{"compound": "α-TeO2", "system": "Sc_Te defect, substitution level 1/16", "method": "r2SCAN+rVV10", "total spin moment m_s of the cell [Bohr magnetons]": 1, "maximum spin magnetic moment on a single atom [Bohr magnetons]": 0.091}
{"compound": "MgZn3Si2O8", "space_group": "Imm2", "system": "Li substituting for Mg, 1 in 4", "method": "DFT (r2SCAN)", "total spin moment m_s of the cell [Bohr magnetons]": 1, "maximum spin magnetic moment on a single atom [Bohr magnetons]": 0.074}
{"compound": "LiScTi2O6", "space_group": "Pmc21", "system": "neutral Ti-on-Sc antisite, 40-atom cell", "method": "mTASK", "total spin moment m_s of the cell [Bohr magnetons]": 1, "maximum spin magnetic moment on a single atom [Bohr magnetons]": 0.963}
{"compound": "cubic ZrBaO3", "space_group": "Pm-3m, no. 221", "system": "As_O defect, substitution level 1/24", "method": "DFT (PBEsol)", "total spin moment m_s of the cell [Bohr magnetons]": 1, "maximum spin magnetic moment on a single atom [Bohr magnetons]": 0.388}
{"compound": "ZnAs2", "space_group": "P21/c, no. 14", "system": "Co_Zn defect (site 1 of 2), substitution level 1/8", "method": "TASK", "total spin moment m_s of the cell [Bohr magnetons]": 3, "maximum spin magnetic moment on a single atom [Bohr magnetons]": 2.280}
{"compound": "Zn6MgS7", "space_group": "R3m, no. 160", "system": "As_S defect (site 7 of 7), substitution level 1/21", "method": "DFT (PBEsol)", "total spin moment m_s of the cell [Bohr magnetons]": 1, "maximum spin magnetic moment on a single atom [Bohr magnetons]": 0.325}
{"compound": "FeF3", "space_group": "I41/amd, no. 141", "system": "Mg_Fe defect, substitution level 1/8", "method": "DFT (PBEsol)", "remark": "doubtful: the moment doesn't fit the electron count, so bands are partly filled on this k-mesh", "total spin moment m_s of the cell [Bohr magnetons]": 4.667, "maximum spin magnetic moment on a single atom [Bohr magnetons]": 3.947}
{"compound": "AlKSiO4", "space_group": "I-4, no. 82", "system": "Ge_Al defect, substitution level 1/4", "method": "DFT (PBEsol)", "total spin moment m_s of the cell [Bohr magnetons]": 1, "maximum spin magnetic moment on a single atom [Bohr magnetons]": 0.271}
{"compound": "Ti3La4O12", "space_group": "R-3, no. 148", "system": "Bi_Ti defect (site 2 of 2), substitution level 1/6", "method": "TM", "total spin moment m_s of the cell [Bohr magnetons]": 1, "maximum spin magnetic moment on a single atom [Bohr magnetons]": 0.181}
{"compound": "PtTeCl2", "space_group": "P21/m, no. 11", "system": "Bi_Pt defect, substitution level 1/8", "method": "optB86b-vdW", "total spin moment m_s of the cell [Bohr magnetons]": 0.999, "maximum spin magnetic moment on a single atom [Bohr magnetons]": 0.320}
{"compound": "La3CrAlS7", "space_group": "P63", "system": "neutral S vacancy (site 3 of 3), 24-atom cell", "method": "WC", "total spin moment m_s of the cell [Bohr magnetons]": 8, "maximum spin magnetic moment on a single atom [Bohr magnetons]": 3.490}
{"compound": "GaCrCu2O4", "space_group": "C2/m, no. 12", "system": "Zn_Cu defect, substitution level 1/8", "method": "r2SCAN+rVV10", "total spin moment m_s of the cell [Bohr magnetons]": 1, "maximum spin magnetic moment on a single atom [Bohr magnetons]": 2.568}